DFT results

Within DFT-r2SCAN, a Zn atom (bonded to 3 O; to 4 O without the defect; 3.05 Å from the defect) at an O vacancy holding one H (charge -1; as H on metal; the missing O was bonded to 1 In and 3 Zn; nearest metals Zn at 1.7 Å, In at 2.0 Å, Zn at 2.3 Å, Zn at 3.1 Å and Zn at 3.2 Å) in reduced-density amorphous InGaZnO4 (ρ = 4.75 g cm⁻³) (remark: not checked against measurements; a learned potential made the glass; it may ionize in a larger cell; metals trap two of the electrons, and in HSE06 such forms are almost never as stable as charge +1; without the cell's charged background, about 0.2 eV higher per unit of positive charge; with the core hole its sign may differ) is found to have an initial-state Zn 1s binding-energy shift (relative to its element's mean in the defect-free film) of 0.97 eV and an initial-state Zn 1s binding-energy shift (relative to the same atom without the defect) of 0.34 eV.